Calculated properties

According to harmonic transition-state theory on r2SCAN+rVV10//rev-vdW-DF2, CH₃CC* dissociation into CH₃C* and C* on Ru(0001) (remark: the same calculation in rev-vdW-DF2 missed its lab check on barriers) has a log10(kf/s⁻¹) at 200 °C of 2.9, a log10(kf/s⁻¹) at 300 °C of 4.6, a log10(kf/s⁻¹) at 400 °C of 5.9 and a log10 of the backward rate constant in site⁻¹ s⁻¹ at 300 °C and unit coverages of 0.4.
At the harmonic transition-state theory on r2SCAN+rVV10//rev-vdW-DF2 level, cleavage of bromine from surface-bound WBr₃, with WBr₂ and Br both staying adsorbed, on tetragonal WSi₂(112) terminated by silicon (remark: the same calculation in rev-vdW-DF2 missed its lab check on barriers) shows a log10(kf/s⁻¹) at 200 °C of 10.3, a log10(kf/s⁻¹) at 300 °C of 10.7, a log10(kf/s⁻¹) at 400 °C of 10.9 and a log10 of the backward rate constant in site⁻¹ s⁻¹ at 300 °C and unit coverages of 7.9.
According to harmonic transition-state theory on RPBE//rev-vdW-DF2, the loss of one Br atom from adsorbed Al(CH₃)Br to the Mo(111) surface, leaving Al(CH₃)* and Br* has a log10(kf/s⁻¹) at 200 °C of 11.3, a log10(kf/s⁻¹) at 300 °C of 11.5, a log10(kf/s⁻¹) at 400 °C of 11.6 and a log10 of the backward rate constant in site⁻¹ s⁻¹ at 300 °C and unit coverages of 8.4.
According to harmonic transition-state theory on r2SCAN+rVV10//rev-vdW-DF2, SiCl₂* → SiCl* + Cl* on the Si-terminated CoSi₂(111) surface (remark: the same calculation in rev-vdW-DF2 missed its lab check on barriers) has a log10(kf/s⁻¹) at 200 °C of 4.4, a log10(kf/s⁻¹) at 300 °C of 5.9, a log10(kf/s⁻¹) at 400 °C of 6.9, a log10 of the backward rate constant in site⁻¹ s⁻¹ at 300 °C and unit coverages of 4.2 and a log10 of the probability of reaction per surface impingement from the gas at 300 °C of 0.0.
At the harmonic transition-state theory on optB88-vdW//rev-vdW-DF2 level, the surface reaction NH₂_ads + O_ads → NH_ads + OH_ads on Al-terminated Al₃Ta(110) (remark: the same calculation in rev-vdW-DF2 missed its lab check on barriers) shows a log₁₀(k1/s⁻¹), forward step, per site with θ = 1 for each adsorbed reactant, T = 200 °C of 2.5, a log₁₀(k1/s⁻¹), forward step, per site with θ = 1 for each adsorbed reactant, T = 300 °C of 4.3, a log₁₀(k1/s⁻¹), forward step, per site with θ = 1 for each adsorbed reactant, T = 400 °C of 5.5 and a log10 of the backward rate constant in site⁻¹ s⁻¹ at 300 °C and unit coverages of 7.6.
At the harmonic transition-state theory on optB88-vdW//rev-vdW-DF2 level, the reaction Ir(C2H5)Cl2* + H* → IrCl2* + C2H6* on Ir(111) (remark: the same calculation in rev-vdW-DF2 missed its lab check on barriers) shows a log₁₀(k1/s⁻¹), forward step, per site with θ = 1 for each adsorbed reactant, T = 200 °C of 5.6, a log₁₀(k1/s⁻¹), forward step, per site with θ = 1 for each adsorbed reactant, T = 300 °C of 6.9 and a log₁₀(k1/s⁻¹), forward step, per site with θ = 1 for each adsorbed reactant, T = 400 °C of 7.8.
At the harmonic transition-state theory on rev-vdW-DF2 level, the dissociation of adsorbed MoO(NH)Cl₃ into adsorbed MoO(NH)Cl₂ and Cl on Mo/N-terminated β-Mo₂N(001) (remark: this method missed its lab check on barriers) shows a log10(kf/s⁻¹) at 200 °C of 11.9, a log10(kf/s⁻¹) at 300 °C of 12.1, a log10(kf/s⁻¹) at 400 °C of 12.2 and a log10 of the backward rate constant in site⁻¹ s⁻¹ at 300 °C and unit coverages of 3.5.
According to harmonic transition-state theory on optB88-vdW//rev-vdW-DF2, the reaction cyclo[C(CH2CH3)(Si)CHCHCHCH]* → (EtCp)* + Si* on Ni-terminated δ-Ni2Si(100) (axes b < a < c) (remark: the same calculation in rev-vdW-DF2 missed its lab check on barriers) has a log10(kf/s⁻¹) at 200 °C of 6.3, a log10(kf/s⁻¹) at 300 °C of 7.6 and a log10(kf/s⁻¹) at 400 °C of 8.5.
According to harmonic transition-state theory on RPBE//rev-vdW-DF2, RhF₆* + Si* → RhF₅* + SiF* on Rh(111) has a log₁₀(k1/s⁻¹), forward step, per site with θ = 1 for each adsorbed reactant, T = 200 °C of 11.3, a log₁₀(k1/s⁻¹), forward step, per site with θ = 1 for each adsorbed reactant, T = 300 °C of 11.5, a log₁₀(k1/s⁻¹), forward step, per site with θ = 1 for each adsorbed reactant, T = 400 °C of 11.6 and a log10 of the backward rate constant in site⁻¹ s⁻¹ at 300 °C and unit coverages of -11.5.
At the harmonic transition-state theory on r2SCAN+rVV10//rev-vdW-DF2 level, the reaction TiCl4* + Si* → TiCl3* + SiCl* on Si-terminated C54-TiSi2(111) precovered with 8.8 Si per nm² (supercell area of 1.36 nm²) (remark: the same calculation in rev-vdW-DF2 missed its lab check on clean surfaces' barriers; the barrier may be too low, as DFT didn't follow the whole path; DFT didn't follow the whole path; may be too fast, as any rise to the separated fragments isn't counted) shows a log₁₀(k1/s⁻¹), forward step, per site with θ = 1 for each adsorbed reactant, T = 200 °C of 11.0, a log₁₀(k1/s⁻¹), forward step, per site with θ = 1 for each adsorbed reactant, T = 300 °C of 11.2 and a log₁₀(k1/s⁻¹), forward step, per site with θ = 1 for each adsorbed reactant, T = 400 °C of 11.3.
At the harmonic transition-state theory on RPBE//rev-vdW-DF2 level, the reaction Ti(CH3CH(CH3)O)2(NH3)* → Ti(CH3CH(CH3)OH)(CH3CH(CH3)O)(NH2)* on N/Ti-terminated TiN(100) shows a log10(kf/s⁻¹) at 200 °C of 3.0, a log10(kf/s⁻¹) at 300 °C of 4.6, a log10(kf/s⁻¹) at 400 °C of 5.7 and a log10 of the reverse rate constant in s⁻¹ at 300 °C of 11.1.
According to harmonic transition-state theory on optB88-vdW//rev-vdW-DF2, bond cleavage in MoO₂Cl₂* forming MoOCl₂* + O* on Si-terminated tetragonal MoSi₂(112) after preadsorption of 7.3 O atoms nm⁻² (supercell area of 1.24 nm²) (remark: the same calculation in rev-vdW-DF2 missed its lab check on clean surfaces' barriers; the surface itself rearranges; an adsorbed state may be short-lived; it may split as it lands; the layer has a lower arrangement that the search missed; may include a further rebuilding of the surface; only an estimate, as no saddle converged; may be too fast, as any rise to the separated fragments isn't counted) has a log10(kf/s⁻¹) at 200 °C of 10.6, a log10(kf/s⁻¹) at 300 °C of 11.0 and a log10(kf/s⁻¹) at 400 °C of 11.2.
According to harmonic transition-state theory on optB88-vdW//rev-vdW-DF2, SiH₂CH₃* → SiHCH₃* + H* on the Si-terminated NbSi₂(101̄2) surface (remark: the same calculation in rev-vdW-DF2 missed its lab check on barriers; further bonds break past the saddle) has a log10(kf/s⁻¹) at 200 °C of 12.7, a log10(kf/s⁻¹) at 300 °C of 12.8, a log10(kf/s⁻¹) at 400 °C of 12.9 and a log10 of the backward rate constant in site⁻¹ s⁻¹ at 300 °C and unit coverages of 9.4.
At the harmonic transition-state theory on r2SCAN+rVV10//rev-vdW-DF2 level, the dissociation of Rh(CH₃CH(CH₂)CH₃)F₃* into RhF₃* and CH₃CH(CH₂)CH₃* on Al/Rh-terminated RhAl(110) (remark: the same calculation in rev-vdW-DF2 missed its lab check on barriers; an earlier saddle may be higher) shows a log10(kf/s⁻¹) at 200 °C of 0.2, a log10(kf/s⁻¹) at 300 °C of 2.6, a log10(kf/s⁻¹) at 400 °C of 4.3 and a log10 of the backward rate constant in site⁻¹ s⁻¹ at 300 °C and unit coverages of 13.1.
According to harmonic transition-state theory on optB88-vdW//rev-vdW-DF2, the reaction Me-amd* → CH3CNCH3* + CH3N* on Al-terminated RuAl(100) (Me-amd: N,N'-dimethylacetamidinate) (remark: the same calculation in rev-vdW-DF2 missed its lab check on barriers) has a log10(kf/s⁻¹) at 200 °C of 1.7, a log10(kf/s⁻¹) at 300 °C of 3.6, a log10(kf/s⁻¹) at 400 °C of 4.9 and a log10 of the backward rate constant in site⁻¹ s⁻¹ at 300 °C and unit coverages of 8.1.
According to harmonic transition-state theory on rev-vdW-DF2, the reaction NiCp(NO)* + H* → Ni(NO)* + CpH* on Ni/Si-terminated NiSi(111) (remark: this method missed its lab check on barriers; the path may rise further; a lower path, on which other bonds change too, may exist; only an estimate, as no saddle converged; further bonds break past the saddle) has a log₁₀(k1/s⁻¹), forward step, per site with θ = 1 for each adsorbed reactant, T = 200 °C of -4.9, a log₁₀(k1/s⁻¹), forward step, per site with θ = 1 for each adsorbed reactant, T = 300 °C of -1.7, a log₁₀(k1/s⁻¹), forward step, per site with θ = 1 for each adsorbed reactant, T = 400 °C of 0.6 and a log10 of the backward rate constant in site⁻¹ s⁻¹ at 300 °C and unit coverages of -2.0.